DFT results

formula	case	functional	κ_lat [W m-1 K-1]	isotopically pure lattice thermal conductivity [W m-1 K-1]	lattice thermal conductivity at a crystallite size of 100 nm [W m-1 K-1]	lattice thermal diffusivity [mm²/s]	heat capacity at constant volume (C_v) [MJ/(m³ K)]	heat-capacity-weighted relative anharmonic linewidth (% of phonon frequency)
y-Y2Si2O7	at 600 K	r2SCAN meta-GGA	3.8	3.8	3.0	1.3	2.85	3.2